{"compound": "N1 Ta1", "space_group": "P-6m2", "system": "free-standing (0001) slab, 0.72 nm thick,, 5 atomic layers, both faces Ta-terminated, with 6.7 F atoms/nm² adsorbed in an ordered layer on the top face, in a competing nonmagnetic state", "method": "DFT (r2SCAN)", "remark": "not checked against measurements; functionals differ widely on its moments; not relaxed again in its lowest spin state; another spin state competes; the magnetic state may be spurious", "G_ball/A (300 K, transport along [11-20]) [×10¹⁵ S/m²]": 0.503, "G_ball/A (300 K, transport along [1-100]) [×10¹⁵ S/m²]": 0.505}
{"compound": "bare Au(111)", "system": "ordered monolayer of the carboxylic acid C12H25NO2 (R-COOH → RCOO* + ½ H2, R = 11-aminoundecyl), 4.58 molecules per nm², 1 per cell", "method": "optB88-vdW on rev-vdW-DF2 geometries", "remark": "not checked against measurements; noisy by about 0.05 eV; without the herringbone reconstruction", "WF of the uncoated surface [eV]": 5.46}
{"compound": "monoclinic HfO2", "system": "(Nb_Hf–C_O) defect complex, charge +2, spin 1/2, on the O site with 3 Hf at a mean 2.08 Å, about C1 symmetry, nucleus: O with 1 Nb at 1.99 Å and 2 Hf at 2.12 to 2.20 Å, 2.59 Å from the atom with the most spin", "method": "PBEsol on HSE06 geometries", "isotropic ¹⁷O hyperfine constant A_iso [MHz]": -9.01, "uniaxial hyperfine constant b of the oxygen-17 nucleus (A∥ = a + 2b) [MHz]": -10.9, "eQV_zz/h at the ¹⁷O nucleus [MHz]": -1.57, "integrated spin magnetization in the atom's Voronoi volume [electrons]": 0.075}
{"compound": "thermal ALD of NiAl on Al-terminated NiAl(100) from Ni(dmap)2, then Al(C2H5)3", "system": "doses: 10 Pa for 2 s then 100 Pa for 10 s, with 5 s purges, dmap: 1-dimethylamino-2-propoxide", "method": "a mean-field microkinetic model on optB88-vdW//rev-vdW-DF2 (worse than guessing on published processes)", "remark": "this model missed its lab check; growth from the precursor alone may be false; the precursor already loosens a ligand as it lands; the model has no sink for the precursor's carbon, so any that stays limits growth; saturation is unsure, as dense layers rebuild the surface; unlimited, CVD-like growth from an endless supply of gas, off the film's composition, with solid Al2O3 favoured; not yet steady", "net areal density of Al atoms added per cycle at 300 °C [atoms/nm²]": 530, "net areal density of Ni atoms added per cycle at 300 °C [atoms/nm²]": 34000}
{"compound": "initially bare amorphous Al2O3 surface after substitution of 2 Br for each of 2.7 O atoms per nm²", "system": "1.11 nm² surface cell", "method": "r2SCAN+rVV10", "remark": "a rebuilt layer, which a real surface needn't reach; one patch of a glass that a learned potential made", "vacuum potential energy step change from the unmodified surface, relative to the deep-slab potential [eV]": 0.66}
{"compound": "Ti substitution for Si at the Si-terminated CoSi2(111) ∥ bilayer graphene CSL interface", "system": "solute density one per 1.10 nm², 3:7 coincidence cell, 10.9° rotation, graphene strained by 0.1% and 0.1%", "method": "rev-vdW-DF2", "remark": "not checked against measurements; an idealized interface, with no sites tried inside the graphene", "minimum segregation energy over all sites, relative to a substitutional site in bulk CoSi2 (negative if bound) [eV]": -0.16}
{"compound": "a-In–Ga–Zn–O with cation ratio In:Ga:Zn = 3:1:2", "system": "O atom (bonded to 2 In and 2 Zn; 2.92 Å from the defect) at an O vacancy holding one H (charge -1; as H on metal; the missing O was bonded to 3 In; nearest metals In at 1.9 Å, In at 2.2 Å, In at 2.2 Å, Zn at 3.5 Å and Zn at 3.5 Å)", "method": "DFT (r2SCAN)", "remark": "not checked against measurements; a learned potential made the glass; it may ionize in a larger cell; metals trap two of the electrons, and in HSE06 such forms are almost never as stable as charge +1; includes a lasting rearrangement of the glass; without the cell's charged background, about 0.2 eV higher per unit of positive charge; with the core hole its sign may differ", "O 1s XPS binding energy shift (initial-state approximation) referenced to the mean of all O sites in the defect-free film [eV]": -0.08, "initial-state O 1s core-level binding energy shift relative to the same atom in the defect-free structure [eV]": 0.00}
{"compound": "an adlayer of atomic C on Al/Cu-terminated η2-CuAl(001) (axes b < c < a)", "system": "1.23 nm² cell", "method": "rev-vdW-DF2", "remark": "the surface itself rearranges", "work function for an areal density of 8.1 adsorbates per nm² [eV]": 4.34, "mean Bader charge per adsorbate at 8.1 per nm² [e]": -2.25, "work function for an areal density of 10.6 adsorbates per nm² [eV]": 4.52, "mean Bader charge per adsorbate at 10.6 per nm² [e]": -2.11}
{"compound": "Se1 Zn1", "space_group": "F-43m", "system": "Fe substituting for Zn at the Se core of a 30° Shockley partial, dislocation with b = 1/6⟨112⟩ and u = ⟨110⟩ on the (111) slip plane, lowest-energy core found, one defect per 16.0 Å of dislocation", "method": "HSE06 on r2SCAN geometries", "remark": "not checked against measurements", "most stable charge state at the dislocation core with the Fermi level at mid-gap [e]": 0.00, "lowest-formation-energy charge state in the bulk crystal, E_F at midgap [e]": 0.00, "(+1/0) transition level above the bulk valence band maximum for the defect in bulk material [eV]": 0.30}
{"compound": "an O vacancy in amorphous In-Sc oxide (In:Sc = 5:1)", "system": "mean over sites", "method": "DD-PBE0 + transition-state theory with r2SCAN prefactors", "remark": "a learned potential made the glass; not checked against measurements; only 4 of 12 sites gave a value; in r2SCAN it would probably ionise first at most sites; a larger cell would probably lower r2SCAN's barrier at most sites", "log10 of the vacancy hop rate (s⁻¹), lowest-barrier hop, charge state 0, 100 °C": -10.9, "log10 of the vacancy hop rate (s⁻¹), lowest-barrier hop, charge state 0, 250 °C": -3.9, "log10 of the vacancy hop rate (s⁻¹), lowest-barrier hop, charge state 0, 400 °C": 0.0}
{"compound": "cubic AlAs", "system": "(V_As–Si_Al) defect complex, energetically preferred configuration in each charge state", "method": "hybrid DFT (HSE06)", "remark": "not checked against measurements", "P_min (q = -1, E_F at VBM), lowest principal value of the elastic dipole tensor P_ij (P > 0 for expansion) [eV]": -23.5, "middle eigenvalue of the elastic dipole tensor, charge state -1, E_F at the valence band maximum (positive for lattice expansion) [eV]": -11.6, "maximum principal elastic dipole, charge -1, E_F − E_VBM = 0 (positive for expansion) [eV]": -3.1}
{"compound": "the aqueous conversion of [Fe(C2H3O2)3(H2O)3] (octahedral, sextet, ligand bound by 3 carboxyl O) to [Fe(C2H3O2)3(H2O)] (octahedral, sextet, ligand bound by 5 carboxyl O)", "system": "balanced by liquid water; ligand, in any protonation state: acetate", "method": "LC-ωPBE-D3(BJ)/SMD//B3LYP-D4 with no outer waters", "remark": "not checked against measurements", "standard Gibbs energy change at 25 °C [kJ mol⁻¹]": -6.6}
{"compound": "Zr-N bond-breaking reaction in wet etching of an oxidized zirconium nitride surface (modeled as the cluster Zr(OH)3-NHZr(OH)3) by aqueous H3PO4", "system": "3 additional explicit waters, etchant concentration 1 mol/L, via initial coordination of the entering group to the metal", "method": "ωB97M-V/SMD//B3LYP-D4", "remark": "this method missed its lab check; includes the metal's uptake of water; the metal may hold too few waters; forms with a further bridge, which can be much lower, were left out", "ΔE(TS2, Zr–N cleavage) relative to separated reactants [kJ mol⁻¹]": -230.5}
{"compound": "the aqueous oxidation of the Si-Sb bond of SiH2(OH)-SbH2 (a cluster model of antimony-doped silicon) by peracetic acid", "system": "3 further explicit waters, etchant at 1 mol/L, multistep oxidation", "method": "ωB97M-V/SMD//B3LYP-D4", "remark": "this method missed its lab check", "free energy ΔG of the reaction intermediate referenced to infinitely separated reactants (adduct, 25 °C) [kJ mol⁻¹]": 80.7, "relative free energy of TS2 with respect to the isolated reactants (Sb-O formation, Si-Sb and O-O bond cleavage, transfer of 2 H, at 25 °C) [kJ mol⁻¹]": 86.2}
{"compound": "gas-phase dissociative electron attachment e⁻ + LaCp2H → LaCp2 + H⁻", "method": "r2SCAN-D4//ωB97X-D3(BJ)", "remark": "not checked against measurements", "thermochemical threshold at 0 K [eV]": 2.08}
{"compound": "gas-phase reaction AlCl2(OAc) → AlCl2 + OAc", "method": "CCSD(T)//PBE0-D3(BJ)", "remark": "not checked against measurements; the program warned about an electronic state", "bond dissociation enthalpy (BDE) at 298 K [kJ mol⁻¹]": 582.8}
{"compound": "surface step AlH(CH3)2(ads) → AlH(CH3)(ads) + CH3(ads) on Al/Ir-terminated IrAl(110) with a preadsorbed F coverage of 9.8 nm⁻²", "system": "surface cell area 1.02 nm²", "method": "rev-vdW-DF2", "remark": "this method missed its lab check on clean surfaces' barriers; the surface itself rearranges; the layer rearranges into a higher form than its reference, and a lower one may exist; an adsorbed state may be short-lived; it may split as it lands; the layer has a lower arrangement that the search missed; the saddle has no imaginary mode on a rigid slab; the search may have missed a lower arrangement of the layer; may include a further rebuilding of the surface", "activation energy (E_a) relative to the adsorbed reactant state [eV]": 0.20}
{"compound": "a shorted capacitor of polar (Pca21) Hf0.5Zr0.5O2 (001) between ZrN(110) electrodes", "system": "8 cation planes thick, ordered alloy, rock-salt ZrN strained to fit the film, abrupt single-domain model, polarization counted from cubic fluorite, at the interface that the polarization points away from", "method": "r2SCAN+rVV10", "remark": "not checked against measurements; the electrode is strained by up to 6.4%; an electrode reconstructed; the film reconstructed here", "density of atomic contacts across the interface between film-side Zr and electrode-side N [per nm²]": 2.5, "shortest Zr(film)–N(electrode) distance [Å]": 2.06, "mean contact distance between the film's zirconium and the electrode's nitrogen atoms [Å]": 2.17, "density of atomic contacts across the interface between film-side O and electrode-side Zr [per nm²]": 15.1, "shortest O(film)–Zr(electrode) distance [Å]": 2.09, "mean contact distance between the film's oxygen and the electrode's zirconium atoms [Å]": 2.18}
{"compound": "wurtzite AlN", "system": "(Y_Al–Ga_Al) defect complex, charge +1, spin 1/2, about C1 symmetry, nucleus: Y with 5 N at 2.14 to 2.85 Å, part of the defect, 2.2 Å from the atom with the most spin", "method": "PBEsol on HSE06 geometries", "remark": "the isotropic part lacks core polarization", "isotropic part of the ⁸⁹Y hyperfine tensor [MHz]": 9.62, "axial component b of the ⁸⁹Y hyperfine tensor (where A∥ = a + 2b) [MHz]": -11.3}
{"compound": "amorphous Ga-Zn-O with Ga:Zn = 2:1", "system": "Ga atom (bonded to 4 O; 3.52 Å from the defect) at an O vacancy (charge +2; the missing O was bonded to 2 Ga and 2 Zn; nearest metals Ga at 2.2 Å, Zn at 2.4 Å, Ga at 2.4 Å, Zn at 2.7 Å and Zn at 2.8 Å)", "method": "HSE06 on r2SCAN geometries", "remark": "such values missed their lab check; a learned potential made the glass", "NQCC C_Q for Ga-71 [MHz]": -12.5}
{"compound": "monoclinic As2Se3", "system": "vanadium substitutional on As, Wyckoff position 4e, coordinated by 3 Se at 2.42 Å on average", "method": "DD-RSH-CAM", "V–Se nearest-neighbour bond length for charge +1 [Å]": 2.42, "off-center displacement of V (charge state +1) [Å]": 0.71, "V–Se nearest-neighbour bond length for charge 0 [Å]": 2.40, "off-center displacement of V (charge state 0) [Å]": 0.23, "V–Se nearest-neighbour bond length for charge -1 [Å]": 2.56, "off-center displacement of V (charge state -1) [Å]": 0.35}
{"compound": "Hf monomer on bare ZrN(100)", "method": "r2SCAN+rVV10", "remark": "this method missed its lab check on barriers; the program warned about an electronic state", "ΔE_hop, easy direction [eV]": 1.079}
{"compound": "C1 Mo2", "space_group": "Pbcn", "system": "bound N–vacancy pair, with the vacancy on the C site,, N coordinated by 6 Mo, vacancy formation energy included, N referenced to N2 gas and removed C to elemental C", "method": "DFT (r2SCAN)", "remark": "not checked against measurements", "E_sol (no ZPE) [eV]": -0.40, "ZPE-corrected solution energy [eV]": -0.39}
{"compound": "the reaction SiHCl3* → SiCl3* + H* on HfSi(210)", "method": "non-spin-polarized r2SCAN+rVV10//rev-vdW-DF2", "remark": "the same calculation in rev-vdW-DF2 missed its lab check; these minima needn't be the lowest", "forward reaction barrier relative to the local minimum directly before the TS [eV]": 0.017, "intrinsic reverse barrier from the local minimum adjoining the transition state on the product side [eV]": 0.341}
{"compound": "amorphous In-Zn-O with In:Zn = 1:5", "system": "Zn atom (bonded to 4 O; to 5 O without the defect; 2.35 Å from the defect) at an O vacancy with one H 2.6 Å away (charge +1; as H on metal; the missing O was bonded to 1 In and 3 Zn; the metals nearest to the vacant site are Zn at 2.4 Å, Zn at 2.6 Å, Zn at 2.7 Å, In at 2.9 Å and Zn at 3.1 Å)", "method": "DFT (r2SCAN)", "remark": "not checked against measurements; a learned potential made the glass; includes a lasting rearrangement of the glass; without the cell's charged background, about 0.2 eV higher per unit of positive charge; with the core hole its sign may differ", "Zn 1s XPS binding energy shift (initial-state approximation) referenced to the mean of all Zn sites in the defect-free film [eV]": 0.32, "initial-state Zn 1s core-level binding energy shift relative to the same atom in the defect-free structure [eV]": 0.37}
{"compound": "ZrO2 (polar orthorhombic, No. 29) doped with Ge and Ti on 6.25% and 6.25% of the cation sites respectively", "system": "fully relaxed, one Zr28Ge2Ti2O64 special quasirandom structure (SQS), single-domain, x_1 along the long axis and x_3 along P, with P referenced to fluorite", "method": "hybrid DFT (HSE06)", "remark": "not checked against measurements; the polar phase is strongly distorted", "elastic constant C44 [GPa]": 72, "elastic constant C55 [GPa]": 20, "elastic constant C66 [GPa]": 73}
{"compound": "reaction of MoCl5(g) with 9/2 SiH4(g) to give MoSi2(s), 5/2 SiCl2(g) and 9 H2(g)", "method": "CCSD(T) with measured sublimation enthalpies and rev-vdW-DF2's formation energy of the solid", "ΔH_r at 298 K [eV]": -3.07}
{"compound": "(101) surface of α-cristobalite SiO2 with 4.9 Q³ silanols per nm²", "system": "reaction Sn-O-H* + SiH3(NiPr2) → Sn-O-SiH3* + HNiPr2 (next cycle's ligand exchange; following O-H* + SnCl4 → O-SnCl3* + HCl and then O-SnCl3* + H2O → O-SnCl2(OH)* + HCl and then O-SnCl2(OH)* + H2O → O-SnCl(OH)2* + HCl and then O-SnCl(OH)2* + H2O → O-Sn(OH)3* + HCl; the grafted Sn is bonded to one O and one OH of the surface), 1.63 nm² supercell", "method": "RPBE//r2SCAN+rVV10", "remark": "r2SCAN+rVV10 missed its lab check on barriers; a barrierless path may exist; other bonds change too; the starting surface has a lower form", "reverse activation energy relative to the adsorbed products [eV]": 1.28, "overall activation energy (maximum energy increase from any state to any later state, including desorption) [eV]": 0.81}
{"compound": "gas-phase dissociation Sc(NMe2)2(OH) → Sc(NMe2)(OH) + NMe2", "method": "CCSD(T)//ωB97X-D3(BJ)", "remark": "not checked against measurements", "BDE(0 K) [eV]": 3.87}
{"compound": "clean W(110) surface", "system": "O atom (bonded to C, and to W of the surface; one of 2 alike) of intact adsorbed tricarbonyl(1,3-cyclohexadiene)ruthenium, surface coverage 0.88 nm⁻²", "method": "r2SCAN on r2SCAN+rVV10 geometries", "remark": "partly dissociated, with a bond stretched by over 18%", "net Bader charge of the oxygen atom in the ground state [e]": -1.14, "Q_Bader of O (final state, incl. core-hole charge) [e]": -0.75, "adsorbate's uptake of Bader electrons in response to core ionisation (overstates the charge transfer)": 0.83}
{"compound": "V_O+NH defect near the interface of a-Al2O3 on β-Ga2O3(-201)", "system": "1.1 Å into the a-Al2O3 from interface 1", "method": "hybrid DFT (HSE06)", "remark": "one site in one model; the passivant doesn't stay bonded at the defect; its depth differs with its charge", "total spin magnetization in charge state +5 [Bohr magnetons]": 1, "peak single-atom spin from Hirshfeld population analysis, on N, in the +5 charge state [Bohr magnetons]": 0.53}
{"compound": "amorphous In-Zn-O with In:Zn = 5:1", "system": "O atom (bonded to 3 In and 1 Zn; 3.41 Å from the defect) at an O vacancy (charge 0; the missing O was bonded to 3 In; nearest metals In at 1.5 Å, In at 1.9 Å, In at 2.7 Å, In at 2.8 Å and Zn at 2.9 Å)", "method": "HSE06 on r2SCAN geometries", "remark": "such values missed their lab check; a learned potential made the glass", "¹⁷O C_Q [MHz]": 2.39}